Calculations on Ti8Sb6Se9S16 in P1 with r2SCAN+rVV10 yield a formation energy of -1.02 eV per atom.